First-principles data

1. h-BN (space group P63/mmc), Si on B's site next to a vacancy of B, at the measured lattice, charge -3, spin 1/2, about C1 symmetry, nucleus: B with 3 N at 1.42 to 1.47 Å, 3.23 Å from the atom with the most spin: r2SCAN on HSE06 geometries boron-11 quadrupole coupling constant (QCC) 3.59 MHz, spin density integrated over the atom's Voronoi cell 0.039 electrons